First-principles data

Formula  Symmetry  Case  Functional  Remark  Surface energy [J/m2]  experiment
Nb  Im-3m  (001) surface, 11.6 Å film  EAM (force field)  -  2.36  Nb (Im-3m): mean surface energy = 2.1 J/m² (high temperature, near melting point)
InGaPSb  R3m  (11-20) face, 4.2 Å film  GGA-PBEsol  -  0.49  -
Ba2Li2CS  P-6m2  (11-20) face, 4.1 Å film  GGA-PBEsol  -  0.39  -
Li3AgCl3Br  I4mm  (100) surface, 5.2 Å film  GGA-PBEsol  doubtful: it includes the strain energy of another functional's geometry  0.22  -
AlN  F-43m  (110) surface, 4.6 Å film  MEAM (force field)  -  1.80  -
Ag2In  R-3m  (11-20) face, 6.3 Å film  r²SCAN  doubtful: it includes the strain energy of another functional's geometry  0.65  -
B2NP  R3m  (11-20) face, 8.7 Å film  PET-OMAD-S (machine-learned potential)  -  0.71  -
rock-salt YBi  Fm-3m  (001) surface, 9.5 Å film  GGA-PBE  -  0.49  -
NiAs-type VP  -  (10-10) face, 13.6 Å film  GGA-PBEsol  doubtful: it includes the strain energy of another functional's geometry  1.90  -
beta-Ga2O3  C2/m  (001) face, 5.6 Å film  rev-vdW-DF2  doubtful: it includes the strain energy of another functional's geometry  0.96  -
rutile GeO2  P42/mnm  (110) surface, 9.4 Å film  GGA-PBEsol  -  1.12  -
Nb2WMo3  Cmm2  (010) surface, 9.0 Å film  GGA-PBE  doubtful: it includes the strain energy of another functional's geometry  2.58  -
MgZnSSe  P3m1  (11-20) face, 8.1 Å film  GGA-PBE  -  0.31  -
AlSb  F-43m  (110) surface, 8.7 Å film  PET-MAD-S 1.6 (machine-learned potential)  -  0.66  -
rock-salt HfN  -  (001) face, 9.1 Å film  GGA-PBEsol  doubtful: it includes the strain energy of another functional's geometry  1.93  -
ordered PdGe0.5Si0.5  Pmn21  (100) face, 7.0 Å film  GGA-PBEsol  -  1.46  -
VNbCN  P3m1  (11-20) face, 5.8 Å film  PET-OMat-S (machine-learned potential)  -  2.52  -
Al2GeSiO7  Cm  (010) face, 7.9 Å film  GGA-PBE  doubtful: it includes the strain energy of another functional's geometry  1.62  -
HfNbN2  P-6m2  (11-20) face, 7.6 Å film  GGA-PBE  -  2.35  -
MoOs  P-6m2  (11-20) face, 9.6 Å film  GGA-PBEsol  -  3.21  -
CoNbO4  C2/m  (100) surface, 11.5 Å film  GGA-PBEsol  doubtful: the cells may differ in a second way, such as a distortion that only some of them made, so their differences needn't come from the stated change  1.58  -
ordered Sr0.5Ca0.5Te  P4/mmm  (110) face, 9.7 Å film  DFT-LDA  doubtful: it includes the strain energy of another functional's geometry  0.40  -
ZnAuGe2  Pmn21  (010) face, 13.0 Å film  GGA-PBE  -  0.41  -
MnCo2  P-3m1  (0001) face, 17.9 Å film  DFT-LDA  doubtful: it includes the strain energy of another functional's geometry  2.75  -
Na2FeCdAs2  P-4m2  (001) surface, 14.4 Å film  GGA-PBEsol  -  0.23  -
B2 NiAl  Pm-3m  (110) face, 16.2 Å film  GGA-PBEsol  -  1.81  -
ZnWO4  P2/c  (001) surface, 4.9 Å film  PET-MAD-S 1.6 (machine-learned potential)  -  0.71  -
Sn3Te2  P21/m  (010) surface, 6.0 Å film  GGA-PBEsol  doubtful: it includes the strain energy of another functional's geometry  0.32  -
CsICl2  R-3m  (11-20) face, 12.0 Å film  PBE+D3  doubtful: it includes the strain energy of another functional's geometry  0.15  -
TaNbO5  P21/m  (010) surface, 3.8 Å film  GGA-PBE  doubtful: it includes the strain energy of another functional's geometry  0.51  -
PdNi  Pmmn  (100) face, 8.1 Å film  PET-OMat-S (machine-learned potential)  -  1.78  -
Pd2GaSb  Pmn21  (100) surface, 3.7 Å film  r²SCAN  doubtful: it includes the strain energy of another functional's geometry  0.94  -